First-principles data

crystal	case	method	remark	result
(101)-oriented α-cristobalite SiO₂ with 4.9 × 10¹⁴ surface Cl atoms/cm²	O atom (in O3; bonded to O, and to Si of the surface) of reacted O3 (turned into ClO3 (with Cl from the slab, on Si)), coverage 0.61 per nm²	PBEsol ΔSCF on r²SCAN+rVV10 geometries	its lab check passed, but had no case like this; other products may be lower; less sure, as electrons probably drifted into a level that the hole pulls down	EB(O 1s) (adsorbate-free surface E_vac = 0, calibrated to one experimental line) 538.29 eV; XPS chemical shift of O 1s from the substrate component -0.11 eV
hydroxylated monoclinic HfO₂(1̄11) surface (2.3 terminal OH/nm², 2.3 bridging OH/nm²)	surface O atom (bonded to 2 Hf, and to Ga of the adsorbate; 0.7 Å below the adsorbate-free surface's top heavy atom) beside the adsorbed product of the step O-H* + O-Ga(OH)2* → (O)2Ga(OH)* + H2O (earlier: GaMe3 binds at O-H and loses Me as CH4, then H2O replaces the grafted group's Me with OH, releasing CH4 (twice)), coverage 0.76 per nm²	r²SCAN ΔSCF on r²SCAN+rVV10 geometries	its lab check passed, but had no case like this; the product may have lower forms	EB(O 1s) (adsorbate-free surface E_vac = 0, calibrated to one experimental line) 535.20 eV; XPS chemical shift of O 1s from the substrate component -0.01 eV; initial-state contribution to the substrate-referenced oxygen 1s binding-energy shift -0.30 eV; screening component of the substrate-referenced oxygen 1s binding-energy shift 0.29 eV
hydroxylated α-Al₂O₃(0001) (5.1 terminal OH/nm², 5.1 bridging OH/nm²)	surface O atom (bonded to Al, and to Hf of the adsorbate; level with the adsorbate-free surface's top heavy atom) beside the adsorbed product of the step O-H* + Hf(NEtMe)4 → O-Hf(NEtMe)3* + HNEtMe, coverage 0.73 per nm²	PBEsol ΔSCF on r²SCAN+rVV10 geometries	its lab check passed, but had no case like this; the product may have lower forms	EB(O 1s) (adsorbate-free surface E_vac = 0, calibrated to one experimental line) 535.00 eV; XPS chemical shift of O 1s from the substrate component -1.51 eV
hydroxylated (0001) surface of wurtzite ZnO with 5.6 bridging OH groups per nm²	surface O atom (bonded to 2 H and Zn; donating 2 H bonds to O; 0.5 Å above the adsorbate-free surface's top heavy atom) beside reacted SiHMe3 (split into C3H9Si (on O) and H (on Zn)), coverage 0.92 per nm²	HSE06 ΔSCF on r²SCAN+rVV10 geometries	its lab check passed, but had no case like this; the slab has an unscreened polarization field; the slab's own field lowers the top's lines by roughly 0.2 eV against the substrate's; other products may be lower	EB(O 1s) (adsorbate-free surface E_vac = 0, calibrated to one experimental line) 536.08 eV; XPS chemical shift of O 1s from the substrate component 2.97 eV